Simulation summary

PBEsol run on YRu3Si2 in P6/mmm finished: volume = 15.7 Å³ per atom